| formula | symmetry | system | method | remark | result |
|---|---|---|---|---|---|
| ditantalum silicide (Ta2Si) | #140 | unsupported (101) film with a thickness of 1.76 nm, made, slab of 27 atomic planes cleaved to leave Ta 0.34 Å above the underlying Si plane on each face, conduction along [010] at 300 K | PBEsol on rescaled r²SCAN geometries | not checked against measurements | conductance per unit width in the ballistic limit 4.67 G₀/nm; ballistic conductance per unit area 0.207 ×10¹⁵ S/m²; ballistic G/A as a fraction of the bulk value 0.523; relative conductivity σ/σ_bulk (constant-τ approximation, same τ for both) 0.201 |
| α-cristobalite SiO2(101) with 2.4 OSiMe3 and 2.4 OH per nm² | - | Ti atom (bonded to 4 Br, and to O of the surface) of intact adsorbed TiBr4, coverage 0.61 per nm² | PBEsol ΔSCF on r²SCAN+rVV10 geometries | its lab check passed, but had no case like this; one of several forms of this termination; its calibration, in a metal, may not carry over; less sure, as electrons probably drifted into a level that the hole pulls down; less sure for a transition metal in a compound | Ti 2p3/2 core ionization energy (relative to the vacuum level of the surface with no adsorbate, calibrated using one experimental peak) 462.20 eV |
| ZnSe (F-43m) with N on 1.56% of the Se sites (3.4×10²⁰ cm⁻³) | - | periodic array of neutral dopants, at the undoped r2SCAN lattice, no spin-orbit coupling | r²SCAN | not checked against measurements | number of free holes per dopant atom 1 |
| bare (010)-oriented β-Ga2O3 surface | - | O atom (bonded to H and C; donating an H bond to O) of intact adsorbed HCOOH, adsorption density 0.73 nm⁻² | r²SCAN on r²SCAN+rVV10 geometries | the surface is metastable, as it has a lower form; at best metastable, as a reacted form is lower; a bond of the surface opens | O Bader charge (ground state) -1.25 e; O Bader charge (core-hole state, incl. hole charge) -0.74 e; extra electrons in the adsorbate's Bader volumes with the core hole relative to the ground state (overestimate of charge transfer) 0.31 |
| unmodified silver (111) | - | ordered monolayer of the thiol C6HF5S (R-SH → RS* + ½ H2, R = pentafluorophenyl), Γ = 2.78 molecules nm⁻², 1/cell | r²SCAN+rVV10 on rev-vdW-DF2 geometries | not checked against measurements; without the metal adatoms that real thiolates bind | energy of reaction per attached molecule starting from the unfunctionalised substrate and the gas (negative if downhill) -1.29 eV |
| gaseous SnMeBr3 | - | name: tribromo(methyl)tin | binary-encounter-Bethe (BEB) theory on G0W0 levels//ωB97X-D3(BJ) | not checked against measurements | electron energy at the ionization cross section maximum 61 eV |
| amorphous In-Ga-Zn oxide (In:Ga:Zn = 2:1:3) | - | In atom (bonded to 6 O; 3.70 Å from the defect) at an O vacancy (charge +2; the missing O was bonded to 2 Ga and 2 Zn; nearest metals Ga at 2.1 Å, Zn at 2.2 Å, Zn at 2.4 Å, Ga at 2.4 Å and Zn at 3.2 Å) | r²SCAN | not checked against measurements; a learned potential made the glass; without the cell's charged background, about 0.2 eV higher per unit of positive charge; with the core hole its sign may differ | In 1s binding energy shift without final-state effects, relative to the In average in the defect-free film 0.27 eV; initial-state indium 1s core-electron binding energy minus that of the same atom without the defect 0.04 eV |
| Ta | Im-3m | interstitial Cl at the 1/2⟨111⟩ screw dislocation, Burgers vector 1/2⟨111⟩, line along ⟨111⟩, one defect per 8.5 Å of line | RPBE on PBEsol geometries | the same calculation in r2SCAN missed its lab check | segregation energy to the dislocation, sign chosen so that positive means attraction 0.64 eV |
| SiH2Cl2/β-Si3N4(0001) with 6.0 nm⁻² Si–H and 6.0 nm⁻² NH | - | non-dissociative adsorption, θ = 0.67 nm⁻² | r²SCAN+rVV10 | not checked against measurements | binding energy to the surface (negative if bound) -0.41 eV |
| molybdenum (Mo) | #229 | random substitution of molybdenum by tungsten, defect-to-lattice-site ratio 12.0:100 | r²SCAN on PBEsol geometries | - | density of states at the Fermi level 0.50 states/(eV atom) |
| InP | P63mc | wurtzite structure, in shear on (0001) along [1-100], other stresses relaxed | r²SCAN | - | min. phonon freq. (28% shear strain, small-supercell q-points, excl. Γ acoustic modes, imaginary if < 0) 1.40 THz |
| quartz-type germanium dioxide | - | Al substitutional on Ge, spin-polarized, total moment 2 μB at charge state +1 and 1 μB at charge state 0, not the lowest-energy structure but a metastable one at charge state +1 | r²SCAN | one charge would lose its carrier to a band | ΔQ (+1/0) 1.50 amu^½ Å; largest atomic displacement between the +1 and 0 charge states 0.12 Å |